Compound & Case & Method & Remark & Result \\
\hline
freestanding (011)-oriented monoclinic Hf$_{0.5}$Zr$_{0.5}$O$_{2}$ (P21/c) thin film with a thickness of 8 cation layers & hafnium and zirconium occupying alternate planes, 1 HCl added to each face of the 38 Å² cell & r2SCAN+rVV10 & not checked against measurements; sensitive to the arrangement of H & absolute vacuum-level difference between the two surfaces 0.09 eV; ΔIP vs. bare film (bulk VBM reference, mean of both surfaces) 1.68 eV \\
free-standing (010) slab of polar orthorhombic (Pca21) ZrO$_{2}$ with 6 cation layers & polar axis along c, 4 H$_{2}$O adsorbed on each surface per 27 Å² cell & HSE06 on r2SCAN+rVV10 geometries & not checked against measurements; some molecules are loosely bound and turn easily; sensitive to the arrangement of H & absolute vacuum-level difference between the two surfaces 0.02 eV \\